Computed values

Crystal & Symmetry & Theory & Rigidity modulus [GPa] & Young's modulus (Y) [GPa] \\
\hline
Cu13Mg3Co4Pt3Rh3O26 & R3, No. 146 & r2SCAN+U & 57 & 153 \\
ZnIrTe & F-43m, No. 216 & r2SCAN+rVV10 & 24 & 67 \\
Li2CrO3 & C2/c, No. 15 & r2SCAN+U & 48 & 122 \\
RuInGa2 & P-421m, No. 113 & r2SCAN+rVV10 & 66 & 166 \\
TaGeAs & Pnma, No. 62 & r2SCAN meta-GGA & 103 & 252 \\
Tl2GaGe2Si2BO12 & I41, No. 80 & r2SCAN meta-GGA & 29 & 75 \\
KInTe & Pnma, No. 62 & r2SCAN meta-GGA & 7 & 18 \\
monoclinic CoGe & C2/m, No. 12 & DFT (PBEsol) & 93 & 237 \\
Cu2(NH3)4SO4 & P-421c, No. 114 & r2SCAN+U & 10 & 28 \\
Gd9Ti6TaO28 & P1 & r2SCAN meta-GGA & 78 & 198 \\
ScBeSi & P63/mmc & r2SCAN+rVV10 & 90 & 211 \\
ZnGa2SiN4 & I-42m, No. 121 & r2SCAN meta-GGA & 120 & 301 \\
Mo2SiSe4S2 & P-3m1, No. 164 & r2SCAN+rVV10 & 34 & 84 \\
TiSiSe & P4/nmm, No. 129 & r2SCAN+rVV10 & 69 & 166 \\
LaOs3IrSb12 & R-3, No. 148 & r2SCAN meta-GGA & 73 & 179 \\
Ni3GaTe2 & P63/mmc, No. 194 & r2SCAN meta-GGA & 22 & 58 \\